{"compound": "C15 ZrZn2", "space_group": "Fd-3m", "method": "optB88-vdW", "μ_spin(Zr) [μB]": 0.52}
{"compound": "B2 ZrCo", "method": "PBE0", "μ_spin(Zr) [μB]": 0.38, "μ_spin(Co) [μB]": 1.81}